{"compound": "Lu2C2O7", "space_group": "C2/m", "method": "SevenNet-l3i5 (machine-learned potential)", "remark": "doubtful: the cell is unstable against strain in DFT", "bulk elastic modulus [GPa]": 187}
{"compound": "orthorhombic Ge1 O6 Ti2", "space_group": "C222", "method": "rigid-ion Morse (force field)", "bulk elastic modulus [GPa]": 98}
{"compound": "orthorhombic Hg1 S1 Se1 Zn1", "space_group": "Pmm2", "method": "PBE", "bulk elastic modulus [GPa]": 54}
{"compound": "chalcopyrite CuGaSe2", "space_group": "I-42d", "method": "PBEsol", "bulk elastic modulus [GPa]": 72, "measured": "bulk modulus 71 GPa (chalcopyrite)"}